LaCoInGaBi [P1̄], P1̄ atomic arrangement
functional: GGA-PBEsol
formation energy from the elements: -0.35 eV atom⁻¹

MgHgCdS₃ [P3m1]
functional: GGA-PBEsol
Debye temperature from elastic constants: 214.6 K

ferric antimonate [I4₁md]
functional: PET-OMat-S (machine-learned potential)
V/N: 11.5 A^3/atom

CrPd8 [I4/mmm], no spin
functional: DFT-LDA
remark: doubtful: it includes the strain energy of another functional's geometry
energy relative to the FM-initialized state: 246.1 meV per Cr atom

trimagnesium dinitride [P3̄m1]
functional: HSE
cell parameter a: 3.412 angstrom
c: 5.644 angstrom
theoretical density: 2.945 g/cm3
mean distance to the closest neighbouring atom: 2.118 angstrom
minimum first-shell distance around Mg: 2.046 angstrom
maximum first-shell bond length around magnesium: 2.405 angstrom
expt.: Mg3N2 (Ia-3): density 2.712 g/cm³ (298 K)

K₂AuCuSe₂ [C2/m], (010)-plane biaxial strain: -0.75%
functional: HSE
cell parameter a: 14.90 angstrom
b lattice parameter: 4.933 angstrom
c: 5.241 angstrom
theoretical density: 4.281 g/cm3
mean distance to the closest neighbouring atom: 2.647 angstrom
minimum first-shell distance around K: 3.286 angstrom

Fe₂Co₅Ni₂Si [P4/mmm]
functional: r²SCAN
density of states within about 0.2 eV of the Fermi energy: 1.741 states/eV per atom

strontium metatantalate [P4/mmm]
functional: r2SCAN0
calculated lowest direct bandgap: 5.285 eV
expt.: SrTa2O6 (orthorhombic, Pnma): band gap 4.4 eV